Computed values

PET-OMat-S+D3(BJ) (machine-learned potential) predicts that Na2HCl (R-3m) (-0.5% biaxial strain in the (10-10) plane) has a wavenumber of the lowest-lying optical phonon at the Brillouin zone centre (negative if imaginary) of 139.1 1/cm.

DFT (PBEsol) gives a nanosheet of BN (under an in-plane biaxial strain of +0.75%) a strain energy E$_s$ of 2.893 meV atom⁻¹ and an average in-plane stress (tensile positive) of 2.621 N/m.

PET-MAD-S 1.6 (machine-learned potential) predicts that CdPbAs2 (P-4m2) (at 4 GPa) has a volume per atom of 28 Å^3/atom.

MACE-MPA-0 (machine-learned potential) predicts that LaPbAlNbO6 (F-43m) has a volume per atom of 12 Å^3/atom.